DFT results

monoclinic HfO2 (space group P21/c), Sc on Hf's site next to Sc on Hf's site
functional: DFT-HSE06
remark: the host may rearrange around Sc_Hf–Sc_Hf(+1)
net spin moment at charge +1: 1 μ_B